[DFT-HSE06] cubic yttrium(III) oxide (space group Ia-3, No. 206), Cl(O), charge 0, spin 1/2, about C1 symmetry, nucleus: Y with 5 O at 2.18 to 2.44 Å and 1 Cl at 2.64 Å, with the most spin (remark: hardly checked against measurements for such a metal; the orbital term is left out, and may be large; the isotropic part lacks core polarization): isotropic hyperfine constant a of yttrium-89 = -88.3 MHz, Y-89 axial HFCC b (A∥ = a_iso + 2b) = -4.84 MHz